Simulation summary

compound & space group & case & measured & theory & remark & calculated VBM–CBM gap [eV] \\
\hline
AuCsS & Cmcm, orthorhombic & - & - & DFT-PBEsol & - & 1.68 \\
ordered Zr$_{0.5}$Ti$_{0.5}$V$_{5}$ & C2/m, monoclinic & - & - & DFT-PBEsol & - & 0.00 \\
TlHSe & I4mm, tetragonal & keeping the CsHSe lattice & - & vdW-DF2 & - & 1.38 \\
ordered ZnSe$_{0.6}$S$_{0.2}$Te$_{0.2}$ & Cm, monoclinic & biaxially strained by +1% in the (001) plane & - & r2SCAN0 & - & 2.98 \\
copper selenite (CuSeO$_{3}$) & P$\bar{1}$, triclinic & P = 4 GPa & CuSeO3 (phase not stated) at ambient pressure: band gap = 3.9 eV & HSE06+D3(BJ) & not the ground state & 3.05 \\
calcium orthostannate (Ca$_{2}$SnO$_{4}$) & Pbam, orthorhombic & - & band gap = 5.05 eV & r2SCAN+D3(BJ) & - & 3.58 \\
AlGa$_{2}$As$_{3}$ & I$\bar{4}$m2, tetragonal & biaxially strained by +2% in the (001) plane & - & PBEsol+D3(BJ) & - & 0.71 \\
Cs2CdHgSb2 & P-6m2 & on the lattice of Rb2CdHgSb2 & - & HSE03 & - & 0.00 \\
ordered SrMgZnSi$_{1.5}$Ge$_{0.5}$ & C2, monoclinic & keeping the Sr$_{2}$Mg$_{2}$Au$_{2}$Si$_{3}$Ge lattice & - & rev-vdW-DF2 & - & 0.00 \\
Hg$_{4}$PbS$_{3}$Se$_{2}$ & C2/m, monoclinic & keeping the PbCd$_{4}$S$_{3}$Se$_{2}$ lattice & - & HISS+SOC & - & 0.00 \\
Mg2MnHgTe4 & P3m1 & - & - & hybrid DFT (HSE06) & not the ground state & 1.32 \\
SnSi4C5 & I-4m2 & - & - & hybrid DFT (HSE06) & - & 1.94 \\
SnGe3S2Se2 & R3m & - & - & DFT (r2SCAN) & doubtful: it relaxed to a cell whose proportions differ from the given one's by over 8% & 0.26 \\
Zn$_{4}$Si & Im$\bar{3}$m, cubic & keeping the Au$_{4}$Si lattice & - & DFT-PBEsol & - & 0.00 \\
Ti$_{2}$SnTe$_{6}$ & P$\bar{3}$1m, trigonal & - & - & HISS & - & 0.00 \\
Ga$_{4}$NP$_{2}$Sb & P3m1, trigonal & - & - & DFT-PBEsol & - & 0.00 \\